Compound & Case & Functional & Remark & IR intensity per cell with the field normal to the surface [km/mol] \\
\hline
α-cristobalite SiO2(101) with 4.9 single silanols per nm² & band of the antisymmetric deformation of CH3 bonded to Ga (4 modes per cell) at the reacting site after the step Hf-O-H* + GaMe3 → Hf-O-GaMe2* + CH4 (earlier: HfCl4 binds at O-H and loses Cl as HCl, then H2O replaces the grafted group's Cl with OH, releasing HCl (three times)), 1.6 nm² cell & DFT-PBEsol & not checked against measurements; the product may have lower forms & 2.0 \\